First-principles data

Q: What does r²SCAN give for Hf2LiN3 (space group Cmcm, orthorhombic)?
A: The volume is 13.4 Å³/atom.

Experiment gives NH4Br (solid, Pm-3m) a density of 2.429 g/cm³ (298 K, cubic).
Task: estimate the r²SCAN+rVV10 result for NH4Br (space group P-43m).
Answer: density 2.57 g/cm³, energy above competing phases -97 meV/atom and cohesive energy 3.20 eV/atom